Calculated properties

Calculations on RuO2 on Si(111) with r²SCAN yield an interface energy E_int of -5.35 J m⁻². With r²SCAN, we obtain for a ZrAl3/3C-SiC (001) Schottky contact an interface energy E_int of 2.29 J m⁻². With r²SCAN, we obtain for NiSi2 on Si(110), with segregated Sr an interface energy E_int of 0.75 J m⁻². Calculations on a Rh2Si/Si (111) Schottky contact, with Bi segregated at the interface with r²SCAN yield an interface energy E_int of 0.48 J m⁻². Calculations on LaPb3 on Si(110) with r²SCAN yield an interface energy E_int of 0.79 J m⁻². With r²SCAN, we obtain for a Cu/AlSb (001) Schottky contact an interface energy E_int of 0.83 J m⁻². With r²SCAN, we obtain for a CoGa3/AlSb (110) Schottky contact an interface energy E_int of 0.79 J m⁻². Calculations on a NiGe/BAs (001) Schottky contact with r²SCAN yield an interface energy E_int of 1.04 J m⁻². With r²SCAN, we obtain for a ScNiSi/β-Ga2O3 (100) Schottky contact an interface energy E_int of -2.06 J m⁻². With r²SCAN, we obtain for a Zr2Cu/GaAs (001) Schottky contact an interface energy E_int of -0.77 J m⁻². With r²SCAN, we obtain for YCu5 on CdZnTe2(001) an interface energy E_int of -0.17 J m⁻². With r²SCAN, we obtain for Pd2Ga on InAlP2(001) an interface energy E_int of 0.75 J m⁻². With r²SCAN, we obtain for a LuB2/3C-SiC (001) Schottky contact an interface energy E_int of 2.35 J m⁻². Calculations on a NbO/Ge (111) Schottky contact with r²SCAN yield an interface energy E_int of 0.24 J m⁻². With r²SCAN, we obtain for a VNi3/diamond (001) Schottky contact an interface energy E_int of 3.06 J m⁻². Calculations on a TaB2/AlAs (110) Schottky contact with r²SCAN yield an interface energy E_int of 1.43 J m⁻².